Simulation summary

At the HSE06//r²SCAN+rVV10 level, initially unmodified, bare monoclinic ZrO2(-111) in which 5.3 O per square nanometre have each given way to 2 Br (1.33 nm² cell) (remark: a rebuilt layer, which a real surface needn't reach) shows a shift of the vacuum level from the unmodified surface (against the potential deep in the slab) of 2.02 eV.
At the rev-vdW-DF2//r²SCAN+rVV10 level, HF-covered hydroxylated monoclinic HfO2(-111) (terminal OH 2.3 nm⁻², bridging OH 2.3 nm⁻², HF 3.1 nm⁻²) (1.31 nm² cell) shows a shift of the vacuum level from the unmodified surface (against the potential deep in the slab) of 0.01 eV.
At the HSE06//r²SCAN+rVV10 level, diamond(100) slab with F surface coverage of 7.9 atoms per square nanometre, built from the bare (2×1) surface with symmetric dimers (1.01 nm² cell) (remark: r2SCAN+rVV10 missed its lab check on level shifts; r2SCAN+rVV10's magnetism here may be an artefact) shows a shift of the vacuum level from the unmodified surface (against the potential deep in the slab) of 1.08 eV.
At the RPBE//r²SCAN+rVV10 level, initially bare wurtzite ZnO(10-10), after replacing 1.5 O per nm² by 2 Cl each (1.34 nm² cell) shows a shift of the vacuum level from the unmodified surface (against the potential deep in the slab) of 0.55 eV.
At the RPBE//r²SCAN+rVV10 level, bare buckled-dimer Si(100), p(2×2) cell, following HCl adsorption to 1.7 × 10¹⁴ molecules cm⁻² (1.18 nm² cell) (remark: r2SCAN+rVV10 missed its lab check on level shifts) shows a shift of the vacuum level from the unmodified surface (against the potential deep in the slab) of 0.19 eV.
According to HSE06//r²SCAN+rVV10, OH-terminated β-Ga2O3(010) (5.8 terminal and 5.8 bridging groups per nm²) after exchange of 2.9 OH groups per nm² for fluorine (1.37 nm² cell) has a shift of the vacuum level from the unmodified surface (against the potential deep in the slab) of 0.78 eV.
At the rev-vdW-DF2//r²SCAN+rVV10 level, the 2×1-reconstructed Si0.5Ge0.5(100) surface, one H on each dimer atom, after it has adsorbed 1.6 HCl per nm² (1.23 nm² cell) (remark: a rebuilt layer, which a real surface needn't reach; one random arrangement of the alloy; r2SCAN+rVV10 missed its lab check on level shifts) shows a shift of the vacuum level from the unmodified surface (against the potential deep in the slab) of 0.34 eV.
According to RPBE//r²SCAN+rVV10, Br-substituted hydroxylated α-Al2O3(0001), initially 15.3 bridging OH per nm², with 10.2 per nm² of them replaced by Br (1.37 nm² cell) (remark: a rebuilt layer, which a real surface needn't reach) has a shift of the vacuum level from the unmodified surface (against the potential deep in the slab) of 3.97 eV.